compound  functional  remark  result
Bi(0001) on CaO(001) (rock salt structure)  r2SCAN+rVV10  -  vertical distance across the interface 3.19 Å
Ru(0001) in contact with AlPO₄(101̄2)  r2SCAN+rVV10  -  vertical distance across the interface 2.06 Å
Ta(110) in contact with LaScO₃(010)  r2SCAN+rVV10  -  vertical distance across the interface 1.39 Å
In(101) in contact with LaOCl(001)  r2SCAN+rVV10  -  vertical distance across the interface 3.23 Å
Pb(111) on MgF2(100) (rutile structure)  r2SCAN+rVV10  -  vertical distance across the interface 2.98 Å
Pb(111) on Sr-ended SrVO3(001) (cubic perovskite structure)  r2SCAN+rVV10  -  vertical distance across the interface 3.38 Å
monolayer GeS stacked on monolayer MoO₃  r2SCAN+rVV10  unreliable, as it has next to no gap  d_interlayer 2.69 Å
Sb(0001) in contact with SrF₂(111)  r2SCAN+rVV10  -  vertical distance across the interface 2.90 Å
TiAl(101) in contact with KBr(001)  r2SCAN+rVV10  -  vertical distance across the interface 3.05 Å
Tl(0001) in contact with MgCO₃(101̄4)  r2SCAN+rVV10  -  vertical distance across the interface 2.85 Å
Ni(111) in contact with α-cristobalite-type SiO₂(111)  r2SCAN+rVV10  -  vertical distance across the interface 2.48 Å
Pb(111) in contact with SrF₂(111)  r2SCAN+rVV10  -  vertical distance across the interface 2.95 Å
Be(0001) on Al2O3(100) (β-gallia structure)  r2SCAN+rVV10  -  vertical distance across the interface 3.22 Å
La(111) in contact with LiF(001)  r2SCAN+rVV10  -  vertical distance across the interface 3.10 Å
Sn(100) on MgF2(100) (rutile structure)  r2SCAN+rVV10  -  vertical distance across the interface 3.01 Å
Au(111) in contact with LiF(001)  r2SCAN+rVV10  -  vertical distance across the interface 2.98 Å